DFT results

Within PBE+D3(BJ), γ-Ge3N4 (space group Fd-3m) is found to have an energy difference ΔE with respect to the I-43d phase of -20.61 meV/atom.
Within PET-OMAD-S (machine-learned potential), spinel Si3N4 is found to have an energy difference ΔE with respect to the I-43d phase of -7.13 meV/atom.
Ga (space group Im-3m) was studied in WC (remark: doubtful: it includes the strain energy of another functional's geometry), where its energy difference ΔE with respect to the I-43d phase equals 20.43 meV/atom.
Within LDA, Si3P4 (space group P63) (remark: doubtful: it includes the strain energy of another functional's geometry) is found to have an energy difference ΔE with respect to the I-43d phase of 38.53 meV/atom.